DFT results

formula; case; method; remark; energy of the parent bulk crystal relative to the bulk monoclinic (P21/c) phase [meV per cation]
a free-standing (011) film of 4 cation layers cut from polar orthorhombic (Pca21) ZrO2; polar axis c, 1×2 cell, with 1 × (O²⁻ added on the positive face and O²⁻ taken off on the negative face) per 76 Å² cell, faces named by its polarization as cut; HSE06 on r2SCAN+rVV10 geometries; not checked against measurements; 62.7
a free-standing (001) film of 6 cation layers cut from polar orthorhombic (Pca21) HfO2; polar axis c, with 1 × (O²⁻ added on the positive face and O²⁻ taken off on the negative face) per 26 Å² cell, faces named by its polarization as cut; r2SCAN+rVV10; not checked against measurements; 44.8
freestanding (100)-oriented tetragonal Hf0.5Zr0.5O2 (P42/nmc) thin film with a thickness of 8 cation layers; indexed on a 3.6 × 3.6 × 5.2 Å cell, Hf and Zr in alternate planes, in-plane lattice relaxed, with areas as cut, bare; one-shot HSE06 on r2SCAN+rVV10 orbitals and geometries; not checked against measurements; 125.5